{"compound": "zinc-blende GaSb", "space_group": "F-43m", "system": "interstitial Fe", "method": "DD-RSH-CAM", "distance from the Fe atom to its nearest neighbour, Ga (charge +2) [Å]": 2.76, "distance from the Fe atom to its nearest neighbour, Ga (charge +1) [Å]": 2.67}